DFT-r2SCAN predicts that Y3Ag2Si4 (C2/m, monoclinic) has a shortest interatomic distance of 2.348 Å. DFT-HSE06 predicts that ScSeS (C2/m, monoclinic) has a shortest interatomic distance of 2.358 Å. DFT-HSE06 predicts that SrIn2I4 (C2/m, monoclinic) has a shortest interatomic distance of 3.245 Å. DFT-r2SCAN predicts that CaIrO4 (P21/c) has a shortest interatomic distance of 1.834 Å. DFT-r2SCAN gives Y3Pt2Ga4 (C2/m, monoclinic) a shortest interatomic distance of 2.555 Å. DFT-HSE06 predicts that Rb5H3Cl2 (C2/m, monoclinic) has a shortest interatomic distance of 2.814 Å. DFT-HSE06 predicts that Na2TiO3 (C2/c, monoclinic) has a shortest interatomic distance of 1.762 Å. DFT-r2SCAN gives Pd2Ag5 (C2/c) a shortest interatomic distance of 2.824 Å. DFT-r2SCAN gives ScHf5C6 (C2/m, monoclinic) a shortest interatomic distance of 2.295 Å. DFT-r2SCAN predicts that Ti3C2O (C2/m, monoclinic) has a shortest interatomic distance of 2.092 Å. DFT-r2SCAN gives Pd2AsSe (P21/c, monoclinic) a shortest interatomic distance of 2.492 Å. DFT-r2SCAN gives CaZnAs (C2/m, monoclinic) a shortest interatomic distance of 2.536 Å. DFT-r2SCAN predicts that CaGa4 (C2/m, monoclinic) has a shortest interatomic distance of 2.462 Å. DFT-HSE06 gives Mg3SSe2 (Cc) a shortest interatomic distance of 2.459 Å. DFT-PBEsol gives Co2Pt2Ni3 (C2/m, monoclinic) a shortest interatomic distance of 2.499 Å. DFT-PBEsol gives Pt3S2Se2Te2 (C2/m) a shortest interatomic distance of 2.370 Å. DFT-PBEsol predicts that Li2PbGeS3Se (Cm, monoclinic) has a shortest interatomic distance of 2.223 Å. DFT-HSE06 predicts that LiFeSn2O6 (C2/c, monoclinic) (remark: not the ground state) has a shortest interatomic distance of 1.922 Å. DFT-PBEsol predicts that IrSnTe4 (C2/m) has a shortest interatomic distance of 2.651 Å. DFT-HSE06 gives Sr2SbSnP (P21/m) a shortest interatomic distance of 2.600 Å. DFT-PBEsol gives VSnS4 (P21/c) a shortest interatomic distance of 2.147 Å. DFT-r2SCAN predicts that Sn3Se4 (C2/m) has a shortest interatomic distance of 2.773 Å. DFT-r2SCAN predicts that Pd5Au2Zn2 (C2/m, monoclinic) has a shortest interatomic distance of 2.618 Å. DFT-r2SCAN predicts that Ca2Au2Al (C2/c, monoclinic) has a shortest interatomic distance of 2.606 Å. DFT-PBEsol gives aluminum antimonide (AlSb) (Cm, monoclinic) a shortest interatomic distance of 2.715 Å. DFT-HSE06 predicts that Sr2Mn2SnO8 (C2/m, monoclinic) has a shortest interatomic distance of 1.853 Å. DFT-r2SCAN predicts that Sc3Te2S2 (C2/m, monoclinic) has a shortest interatomic distance of 2.627 Å. DFT-r2SCAN predicts that Sc2Ta3C4 (C2/m) has a shortest interatomic distance of 2.125 Å. DFT-r2SCAN predicts that Ca4IrCu (C2/c, monoclinic) has a shortest interatomic distance of 2.880 Å. DFT-HSE06 gives CoVO4 (C2/m) a shortest interatomic distance of 1.612 Å. DFT-HSE06 predicts that In2Ga2STe5 (Cm) has a shortest interatomic distance of 2.516 Å. DFT-r2SCAN predicts that Cd5HgO6 (C2/m, monoclinic) has a shortest interatomic distance of 2.299 Å.